DFT results

r²SCAN run on In2TeSe [P4/mmm], at 6 GPa finished: ΔV/V0 = -9.668 %
GGA-PBE run on MgCu2SiO4 [P-3m1], at 3 GPa finished: ΔV/V0 = -2.300 %